First-principles data

Crystal  Space group  System  Method  Remark  Result
(110) tetragonal HfPdBi surface  I4mm, tetragonal  film thickness 11.9 Å  PBE  -  mean density of states in a window of roughly ±0.2 eV centred on E_F 0.721 states/eV per atom
trigonal Cd2SeTe  P3m1, trigonal  -  r2SCAN  -  unit cell dimension a 4.489 Å; c-axis length 7.342 Å
La5Sb3  P63/mcm  -  r2SCAN  -  mean density of states in a window of roughly ±0.4 eV centred on E_F 0.939 states/eV per atom
D023 ZrAl3  I4/mmm  neutral Al vacancy (site 2 of 3), 40-atom cell  rev-vdW-DF2  -  mean density of states in a window of roughly ±0.4 eV centred on E_F 0.316 states/eV per atom
(110) tetragonal NbW4 surface  I4/mmm, tetragonal  film thickness 9.0 Å  PBEsol  -  WF 4.8 eV
rhombohedral In2CN  R-3m, rhombohedral  neutral point defect v_N, calculated in a cell of 28 atoms  PBE+D3(BJ)  -  mean density of states in a window of roughly ±0.4 eV centred on E_F 0.365 states/eV per atom
GeBi2Se2Te2  R3m  -  LDA  doubtful: the gap is so narrow that the bands may be inverted  effective mass of electrons 0.08 m0
orthorhombic SnSi2Ge3  Cmc21, orthorhombic  -  GFN1-xTB (tight binding)  -  bulk elastic modulus 76 GPa